DFT results

At the DFT (PBEsol) level, TlInF₃ (C2/m, monoclinic) shows an E_form of -2.0 eV per atom.

At the DFT (PBEsol) level, WNi4 (C2/m) shows a bulk elastic modulus of 230 GPa.